[r²SCAN+rVV10] free-standing TiO2(100) thin film (rutile, P42/mnm, 6 cation layers), in-plane lattice relaxed, with areas as cut, bare (remark: not checked against measurements; these methods wrongly put other TiO2 phases below rutile): energy relative to bulk rutile (P42/mnm) = 321.1 meV per cation